Crystal  Space group  System  Method  Surface energy σ [J/m^2]
AlGaPSb(11-20) surface  #160  slab thickness = 4.1 Å  PET-OMat-S (machine-learned potential)  0.40